| Compound | System | Theory | Remark | Result |
|---|---|---|---|---|
| Ti at the coincidence interface of Ru(0001) with N-terminated wurtzite AlN(000-1) | one solute atom per 0.76 nm², matched at 4:3 surface cells, rotated by 30°, AlN strained by 0.5% and 0.5% | r2SCAN meta-GGA | not checked against measurements; an idealized interface, with no sites tried inside the AlN; includes a transfer of charge that parted faces wouldn't have | ΔE_seg^s, bulk Ru substitutional site → AlN fracture surface (negative if segregation is favored) -4.15 eV |
| Pt at the (10-12)[1-210] symmetric tilt grain boundary in hcp Ru | one solute atom per 0.69 nm² | r2SCAN meta-GGA | not checked against measurements | surface segregation energy from a substitutional site in bulk Ru, solute at its most stable site on either fracture surface (negative if bound) -0.80 eV |
| Ni at the coincidence-site-lattice interface Ru(0001)/β-Si₃N₄(0001) | one solute atom per 1.58 nm², matched at 25:3 surface cells, rotated by 30°, Si3N4 strained by 2.6% and 2.6% | r2SCAN meta-GGA | not checked against measurements; an idealized interface, with no sites tried inside the Si3N4 | free-surface segregation energy of a solute from a substitutional site in bulk Ru to the Ru fracture surface (negative if bound) -0.50 eV |
| interfacial Zn in the Ru(0001)/Ti-TiN(111) coincidence interface (Ti-terminated TiN) | one solute atom per 1.01 nm², matched at 16:13 surface cells, rotated by 13.9°, TiN strained by 0.3% and 0.3% | r2SCAN meta-GGA | not checked against measurements; an idealized interface, with no sites tried inside the TiN; the conductor would break within itself first | ΔE_seg^s, bulk Ru substitutional site → TiN fracture surface (negative if segregation is favored) -0.74 eV |